First-principles data

Formula	Symmetry	Theory	DOS at E_F [per eV per atom]
hexagonal Pd₃Ni₃Ge₂Si	P-62m	r2SCAN meta-GGA	0.26